Task: estimate the PBEsol result for a single Co adatom on two layers of pseudomorphic Pd on Mo(110) (remark: not checked against measurements; probably depends on the cell's size; the added element's arrangement is assumed).
Answer: minimum activation energy for surface diffusion by hopping 0.792 eV and exchange-mechanism migration barrier of the adatom at the surface 0.524 eV